Ga3Al2Bi5 (I-4m2) was studied in LDA, where its formation enthalpy equals 0.01 eV per atom.
Within HSE06, In4AlBi2Sb3 (P1) (remark: doubtful: it includes the strain energy of another functional's geometry) is found to have a formation enthalpy of -0.16 eV per atom.
Within PBEsol, Ca4ClF7 (Pm, no. 6) is found to have a formation enthalpy of -3.68 eV per atom.
Ca4Mn4Sn3Ge (I4mm) was studied in HSE06 (remark: not the ground state; doubtful), where its formation enthalpy equals -0.48 eV per atom.